{"compound": "V2Sn3S2Se8", "space_group": "P3m1", "system": "on the lattice of Ta2Sn3S2Se8", "method": "rev-vdW-DF2", "magnetic moment [μ_B/atom]": 0.15}